| Crystal | System | Theory | Remark | a$_{iso}$(¹¹⁹Sn) [MHz] | Axial component b of the tin-119 hyperfine tensor (A∥ = A$_{iso}$ + 2b) [MHz] |
|---|---|---|---|---|---|
| cassiterite (O$_{2}$Sn) | Zn-on-Sn substitution (Zn$_\text{Sn}$), charge 0, spin 1, about C2v symmetry, nucleus: Sn with 6 O at 2.03 to 2.08 Å, 3.59 Å from the atom with the most spin, mean of 4 alike | DD-PBE0 on HSE06 geometries | a lower, rearranged state exists; the isotropic part lacks core polarization | 8.86 | -0.54 |